Formula & Symmetry & System & Theory & Result \\
\hline
(11$\bar{2}$0)-oriented hexagonal ordered Mg$_{0.75}$Zn$_{0.25}$S surface & P$\bar{6}$m2 & 6.3 Å slab & DFT-PBEsol & calculated smallest direct gap 2.259 eV \\
orthorhombic ZrHf$_4$C$_2$N$_3$ & Imm2 & - & PET-OMat-S (machine-learned potential) & volume 12.1 Å³/atom \\